Crystal & Space group & Case & Method & Remark & Result \\
\hline
MgAgP & F-43m & neutral P-on-Mg antisite, 24-atom cell, from the pure elements & LAK & doubtful: it includes the strain energy of another functional's geometry & defect formation enthalpy ΔH_f 4.07 eV \\
NiRhMg4(100) surface & I422 & 6.2 Å film & DFT-HSE06 & - & calculated band-gap energy 0.00 eV \\